Formula; System; Functional; Remark; Result
clean W(110); "reaction HfCp2Me2 → Hf(C5H5)2Me* + Me* (HfCp2Me2 = bis(cyclopentadienyl)dimethylhafnium) at a full inhibitor layer of ethanol (bound by EtOH → C2H5O* + ½ H2; 6.7 per nm²), less one molecule per cell,, 1.48 nm² periodic slab model"; rev-vdW-DF2//r2SCAN+rVV10; "not checked against measurements; an unconfirmed saddle; the reference layer relaxed to a lower form"; "ETS − E(separated reactants) 1.88 eV; activation barrier relative to the adsorbed state 2.44 eV; transition-state destabilization by the inhibitor (positive if raised), inhibited minus uninhibited surface at their respective best sites 3.76 eV"
clean Cu(111); "reaction Ru(EtCp)2 → Ru(EtCp)* + EtCp* (Ru(EtCp)2 = bis(ethylcyclopentadienyl)ruthenium) at a full inhibitor layer of pyridine (bound by pyridine → C5H4N* + ½ H2; 4.7 per nm²), 1.48 nm² periodic slab model"; optB88-vdW//r2SCAN+rVV10; "not checked against measurements; a surface atom is drawn up, over an unknown barrier; from a constrained structure, not a true saddle"; "ETS − E(separated reactants) 3.25 eV; activation barrier relative to the adsorbed state 4.01 eV; transition-state destabilization by the inhibitor (positive if raised), inhibited minus uninhibited surface at their respective best sites 3.48 eV"
amorphous Al2O3 with 7.2 OH per nm²; "reaction Mo(CO)6 → Mo(CO)5* + CO at a full inhibitor layer of hexafluoroacetylacetone (enol) (bound by Hhfac + OH* → C5HO2F6* + H2O; 2.7 per nm²), 1.11 nm² cell"; optB88-vdW//r2SCAN+rVV10; "not checked against measurements; from a constrained structure, not a true saddle; one patch of a glass that a learned potential made; the slab has a lower form"; "ETS − E(separated reactants) 6.31 eV; activation barrier relative to the adsorbed state 7.00 eV"
silicon (100) surface, 2×1 dimer reconstruction, with one hydrogen atom on each dimer atom; reaction Si-H* + Hf(MeCp)2Me2 → Si-Me* + HfH(MeCp)2Me (Hf(MeCp)2Me2 = dimethylbis(methylcyclopentadienyl)hafnium), 1.18 nm² periodic slab model; r2SCAN+rVV10; this method missed its lab check on barriers; ETS − E(separated reactants) 0.58 eV
bare Mo(110); "reaction Mo(NtBu)2(NMe2)2 → Mo(NtBu)(NMe2)2* + NtBu* (Mo(NtBu)2(NMe2)2 = bis(tert-butylimido)bis(dimethylamido)molybdenum) at a full inhibitor layer of acetic acid (bound by AcOH → C2H3O* + O* + ½ H2; 3.9 per nm²), less one molecule per cell,, 1.54 nm² cell"; r2SCAN+rVV10; "not checked against measurements; from a constrained structure, not a true saddle; the inhibitors move aside, over an unknown barrier"; "ETS − E(separated reactants) 0.31 eV; activation barrier relative to the adsorbed state 1.59 eV; transition-state destabilization by the inhibitor (positive if raised), inhibited minus uninhibited surface at their respective best sites 5.14 eV"
clean Ru(0001); "reaction Ta(NMe2)5 → C10H29N5Ta* + H* (by C-H scission; Ta(NMe2)5 = pentakis(dimethylamido)tantalum) at a full inhibitor layer of aniline (bound by aniline → C6H6N* + ½ H2; 1.9 per nm²), 1.57 nm² periodic slab model"; rev-vdW-DF2//r2SCAN+rVV10; not checked against measurements; "ETS − E(separated reactants) -0.13 eV; activation barrier relative to the adsorbed state 0.79 eV; transition-state destabilization by the inhibitor (positive if raised), inhibited minus uninhibited surface at their respective best sites 1.34 eV"
amorphous SiO2 with 1.4 free OH per nm²; etch step (*O)3Si(OH) + HF(g) + HF(g) → (*O)2SiF(OH) + *OH + HF(g) (HF breaking the Si-O back bond, with a second HF as the proton's relay), at the Si that starts bonded to O at 1.62, O at 1.63, O at 1.65 and O at 1.66 Å, whose 1.66 Å bond breaks, 1.45 nm² cell; HSE06-D3(BJ)//r2SCAN+rVV10 with a ωB97M-V cluster correction; "r2SCAN+rVV10 missed its lab check on barriers; a higher saddle may lie on the way; one patch of a glass that a learned potential made; one site of one small amorphous model; the surface is metastable, as it has a lower form"; "relative TS energy (separated reactants = 0) -0.18 eV; energy barrier for the back reaction from the adsorbed product complex 2.28 eV"
TiN(100) (clean surface); "reaction HfCl4 → HfCl3* + Cl* at a full inhibitor layer of acetylacetone (enol) (bound by Hacac → C5H7O2* + ½ H2; 3.4 per nm²), 1.78 nm² periodic slab model"; r2SCAN+rVV10; "not checked against measurements; from a constrained structure, not a true saddle"; "ETS − E(separated reactants) 0.21 eV; activation barrier relative to the adsorbed state 0.60 eV; transition-state destabilization by the inhibitor (positive if raised), inhibited minus uninhibited surface at their respective best sites 2.26 eV"
GeS2 in the amorphous state; reaction Ge-S + H2O → Ge-OH + H-S of one molecule with one Ge-S bond, site selected as typical, Ge–S distance 2.23 Å, first shell of 4 S for the attacked Ge and 2 Ge for the leaving S, Ge–S–Ge = 109°; PBE0-D3(BJ) on r2SCAN+rVV10 geometries; "barely checked against measurements; a learned potential made the glass; probably about 0.2 eV too low, to judge by coupled cluster on molecules"; TS energy (relative to the isolated molecule and bare glass) 0.88 eV
amorphous Si3N4 with 4.3 NH2 and 4.3 NH per nm²; "reaction [C7H5O2]* + Ru(EtCp)2 → EtCp* + [C7H5O2]Ru(EtCp) (Ru(EtCp)2 = bis(ethylcyclopentadienyl)ruthenium) at a full inhibitor layer of benzoic acid (bound by PhCOOH + NH2* → C7H5O2* + NH3; 4.3 per nm²), 1.16 nm² cell"; HSE06-D3(BJ)//r2SCAN+rVV10; "not checked against measurements; from a constrained structure, not a true saddle; its edge-sharing tetrahedra may be unusually reactive; one patch of a glass that a learned potential made; the slab has a lower form"; "ETS − E(separated reactants) 10.33 eV; activation barrier relative to the adsorbed state 11.08 eV"
amorphous HfO2 with 6.7 OH per nm²; "reaction O-H* + Hf(NMe2)4 → O-Hf(NMe2)3* + HNMe2 (Hf(NMe2)4 = tetrakis(dimethylamido)hafnium) at a full inhibitor layer of 3-hexyne (bound by hexyne + H* → C6H11*; 2.5 per nm²), less one molecule per cell,, 1.19 nm² cell"; r2SCAN+rVV10; "not checked against measurements; one patch of a glass that a learned potential made"; "ETS − E(separated reactants) -0.79 eV; activation barrier relative to the adsorbed state 0.23 eV; transition-state destabilization by the inhibitor (positive if raised), inhibited minus uninhibited surface at their respective best sites 1.26 eV; adsorbed-product state energy with respect to the isolated reactants -1.82 eV; E(separated products) − E(separated reactants) -1.42 eV"
hydrogenated a-Si containing 10 atomic percent hydrogen (represented by H12Si108); reaction Si-Si + H2O → Si-OH + H-Si of one molecule with one Si-Si bond, one typical bond, r = 2.35 Å, CN = 4 for the attacked Si and 4 for the leaving Si, all neighbors Si, leaving-atom angles to the bond 98°/100°/102°; r2SCAN on r2SCAN+rVV10 geometries; "barely checked against measurements; a learned potential made the glass; other bonds change too; some cells of the glass have a lower form; probably about 0.2 eV too low, to judge by coupled cluster on molecules; the highest of 3 saddles"; TS energy (relative to the isolated molecule and bare glass) 2.22 eV
phosphosilicate glass (PSG) with P:Si = 1:8 (Si32P4O74 model); reaction P-O + HCl → P-Cl + H-O of one molecule with one P-O bond, single reaction site picked for a low TS: breaking bond 1.6 Å, first shell of attacked P 4 O, first shell of leaving O 2 P, angle at leaving atom 133°; r2SCAN+rVV10; "barely checked against measurements; the glass is a bond-switching model; other bonds change too; probably about 0.2 eV too low, to judge by coupled cluster on molecules; the highest of 2 saddles; a higher saddle may lie on the way"; "TS energy (relative to the isolated molecule and bare glass) 1.19 eV; activation barrier ΔE‡ referenced to the molecule's most stable precursor state at the bond 1.52 eV"
Na2Si2O5 in the amorphous state; reaction Si-O + H2O → Si-OH + H-O of one molecule with one Si-O bond, at one 1.57 Å bond of the attacked SiO4 unit, selected for low transition-state energy, the leaving O bound to 1 Si and 3 Na at 119°, 119° and 120° from the bond; r2SCAN+rVV10; "barely checked against measurements; a learned potential made the glass; other bonds change too; probably about 0.2 eV too low, to judge by coupled cluster on molecules; the search is unsure in glasses with a metal; the attacked bond doesn't fully break"; TS energy (relative to the isolated molecule and bare glass) 0.00 eV
BPSG dielectric containing three boron and two phosphorus atoms per 14 silicon atoms (represented by Si28B6P4O75); reaction P-O + HF → P-F + H-O of one molecule with one P-O bond, 3-bond average, typical sites; rev-vdW-DF2 on r2SCAN+rVV10 geometries; "barely checked against measurements; the glass is a bond-switching model; probably about 0.2 eV too low, to judge by coupled cluster on molecules; the H passes by way of another atom; at some sites a higher saddle may lie on the way"; "TS energy (relative to the isolated molecule and bare glass) 0.92 eV; activation barrier ΔE‡ referenced to the molecule's most stable precursor state at the bond 1.40 eV"
amorphous WO3 with 4.1 OH per nm² (a model of tungsten's native oxide); "reaction MoCl5 → MoCl4* + Cl* at a full inhibitor layer of (dimethylamino)trimethylsilane (bound by SiMe3(NMe2) + H* → SiC3H9* + C2H7N; 2.7 per nm²), less one molecule per cell,, 1.46 nm² cell"; optB88-vdW//r2SCAN+rVV10; "not checked against measurements; from a constrained structure, not a true saddle; one patch of a glass that a learned potential made"; "ETS − E(separated reactants) -0.69 eV; activation barrier relative to the adsorbed state 0.30 eV; transition-state destabilization by the inhibitor (positive if raised), inhibited minus uninhibited surface at their respective best sites 0.12 eV"